Bi3Sb [R3m, no. 160] | r2SCAN+rVV10 | net spin moment: 0.0 μB per atom
Li17Mn7O22(SeO3) [Cm, no. 8] | r2SCAN+U (remark: the magnetic order is undecided) | net spin moment: 0.4 μB per atom